[HSE06@PBE] Ga2AlSb3(110) surface (space group C222_1, no. 20), 17.4-Å-thick slab: ionization potential (IP) = 4.8 eV
[LDA] WSeTe (space group P-3m1), sheet, 2 layers: calculated band gap Eg = 0.8 eV
[SevenNet-0 (machine-learned potential)] Ruddlesden-Popper Ba2PbO4(001) surface (space group I4/mmm, no. 139), 6.6-Å-thick slab: E_surf = 0.5 J/m²
[PBEsol] Ni3Al4 (space group C2/m), (110) surface, 10.9 Å film: N(E) within ~0.2 eV of EF = 0.501 states/eV per atom
[r2SCAN+D3(BJ)] GeO2 (space group C2/m, no. 12): calculated minimum direct band gap = 2.228 eV; vs observed: GeO2 (rutile, P42/mnm): band gap 4.68 eV
[PBEsol] WMo, thin (001)-oriented layer, film thickness ~13 Å, {110}-oriented with respect to the parent cubic axes, Nb in place of the outermost Mo: avg. NN distance rNN = 2.688 angstrom, separation of the outermost nuclei along the surface normal = 11.27 angstrom
[PBE] Sn3GeSi2 (space group Imm2), (010) surface, 4.3 Å film, hydrogen-capped: film thickness t between the outermost non-hydrogen atom centers = 2.120 angstrom, shortest distance between non-H atoms = 2.495 angstrom
[PBEsol] TiHfCN (space group R3m, no. 160): cell parameter a = 3.123 angstrom, unit-cell parameter c = 15.26 angstrom
[PBEsol] TiNbCN(110) surface (space group P4/mmm, no. 123), 8.7-Å-thick slab: avg. NN distance rNN = 2.076 angstrom, film thickness t from the outermost nuclear positions = 6.738 angstrom, shortest nearest-neighbor distance = 1.981 angstrom
[HSE06] BaSrCuO2Br(11-20) surface (space group R3m, no. 160), 8.2-Å-thick slab: ionization potential (IP) = 4.2 eV
[PBEsol] BaBrI, neutral I vacancy in a sheet, 36-atom cell: M_tot per cell = 1 μ_B, largest single-site spin moment (m_max) = 0.025 μ_B
[CHGNet 0.3.0 (machine-learned potential)] Fe(110) surface (space group Fm-3m, no. 225), 9.6-Å-thick slab: E_surf = 1.8 J/m²; vs observed: Fe (α (bcc), Im-3m): mean surface energy 2.2 J/m²
[r2SCAN] HfTiN2 (space group C2, no. 5), neutral Hf monovacancy (VHf) (site 3 of 3), calculated in a cell of 36 atoms: N(E) within ~0.4 eV of EF = 0.334 states/eV per atom
[PBE+D3(BJ)] coccinite (HgI2), ultrathin sheet, number of layers: 2: calculated band gap Eg = 1.4 eV; vs observed: bulk HgI2 (P42/nmc): band gap 2.13 eV (300 K)
[PBE] GaInO3 (space group R3c, no. 161) (remark: doubtful: it includes the strain energy of another functional's geometry): ΔHf = -1.6 eV atom⁻¹
[r2SCAN] Al6As2PSb3 (space group P31m, no. 157): electron effective mass m* = 0.15 m_0
[r2SCAN] InBiC3N6 (space group R3c, no. 161): calculated largest Eg near the Fermi energy = 3.006 eV, calculated energy gap between occupied and unoccupied states = 3.006 eV
[PBEsol] RuCuAl4 (space group R-3m): N(E) within ~0.2 eV of EF = 0.384 states/eV per atom
[revPBE] CdSb(001) surface (space group Pbca, no. 61), 17.1-Å-thick slab: electron affinity = 3.8 eV
[PBE] AlIn3P3As (space group Amm2) (remark: doubtful: it includes the strain energy of another functional's geometry): mixing energy relative to In4P3As and Al4P3As in the Amm2 structure = 26.26 meV/atom
[r2SCAN] Cd4TeSe2S (space group P-42m, no. 111): hole effective mass (harmonic mean over directions) = 0.248 m_0, Γ-point frequency of the computational cell's topmost phonon branch = 246.6 cm-1
[PBEsol] SrNdCoO4 (space group I4mm, no. 107): V/N = 12 Å³/atom
[PBEsol] Al4In7GaN12 (space group P3m1, no. 156), neutral Ga-on-In antisite defect (GaIn) (site 1 of 3), 24 atoms per supercell, pure elements as reference: energy of formation = -1.2 eV
[PBE+D3(BJ)] TlGaSSe, neutral S-on-Se antisite defect (SSe) in a sheet, calculated in a cell of 36 atoms (remark: doubtful): electron affinity = 4.9 eV
[MACE-MPA-0 (machine-learned potential)] β-AgMgSb (space group P4/nmm): ΔHf = -0.1 eV atom⁻¹
[r2SCAN+rVV10] ReNCl4 (space group I4, no. 79), S substitutional on N (SN), 1/4 substitution: cell parameter a = 8.016 angstrom, unit-cell parameter c = 4.416 angstrom, average distance from the dopant atom to the nearest neighboring atom = 2.066 angstrom, atomic volume change ΔΩ/Ω0 = 5.493 %
[PBE] LiAlS2(11-20) surface (space group P3m1, no. 156), 9.4-Å-thick slab: ionization potential (IP) = 6.1 eV
[LAK] W2Se3Te (space group C2/m, no. 12), ultrathin sheet, number of layers: 2: electron affinity = 3.9 eV
[PBEsol] Ga2AlAs2N (space group Pm, no. 6): ρ = 5.071 g/cm³, avg. NN distance rNN = 2.159 angstrom, cell parameter a = 6.424 angstrom, unit-cell edge length b = 3.705 angstrom, unit-cell parameter c = 9.087 angstrom, conventional-cell β = 90.53 deg
[PBE] GeSi2(100) surface (space group I-4m2, no. 119), d_slab = 5.9 Å, hydrogen termination: film thickness t between the outermost non-hydrogen atom centers = 3.907 angstrom, shortest distance between non-H atoms = 2.359 angstrom
[PBE] Mg2AsI(11-20) surface (space group R3m, no. 160), 8.8-Å-thick slab: avg. NN distance rNN = 2.609 angstrom, film thickness t from the outermost nuclear positions = 7.435 angstrom, shortest nearest-neighbor distance = 2.469 angstrom
[MACE-MPA-0 (machine-learned potential)] HfZr4CN4 (space group Cm, no. 8), neutral N monovacancy (VN) (site 4 of 4), 30 atoms per supercell, pure elements as reference: energy of formation = 3.4 eV